Simulation summary

formula  space group  case  theory  remark  result
MoZn  I4/mmm  +2% biaxial strain in the (100) plane  PBEsol  -  volume per atom 14.9 Å³ per atom
C6H6Br2As2O  P-1  -  LDA  doubtful: it includes the strain energy of another functional's geometry  enthalpy of formation -0.01 eV atom⁻¹
Sr2Se3  P-1  -  PBEsol  doubtful  hole eff. mass (directional harmonic avg.) 0.916 m₀
GaIn$_{4}$N$_{4}$As  I-4m2  -  PBEsol  -  theoretical band-gap energy 0.00 eV
Mn$_{2}$Sr$_{3}$O$_{5}$  Immm  -  HSE06  -  maximum site-projected spin moment 3.681 μB
Nb$_{3}$ScC$_{2}$P$_{2}$  P3m1  -  r²SCAN  -  mass per unit volume 6.082 g cm⁻³; average nearest-neighbor distance ⟨d$_{NN}$⟩ 2.326 Å; lattice parameter a 3.304 Å; cell parameter along the c axis 11.83 Å; avg. NN distance at the Sc site (3 neighbors) 2.289 Å
C$_{6}$H$_{2}$Br$_{4}$  P2$_{1}$/c  on the lattice of C6H2Cl4  LDA  doubtful  effective mass of electrons 2.26 m₀
PdAg$_{3}$La$_{2}$  Pmm2  -  PBEsol  -  D(E) averaged from about 0.2 eV below to about 0.2 eV above E$_{F}$ 0.745 states/eV per atom